* a free-standing (-111) film of 6 cation layers cut from monoclinic (P21/c) HfO2, bare, doped with 1 Al for Hf and 1 interstitial H per 44 Å² cell, dopants in the second cation layer: r2SCAN+rVV10 (remark: not checked against measurements) average ECN of Al 5.4, average bond length around aluminum 1.931 Å, avg. Al partial charge (Bader) 2.52 e, minimum Al–H distance 2.26 Å, mean change of the bond vectors well away from the dopants 0.01 Å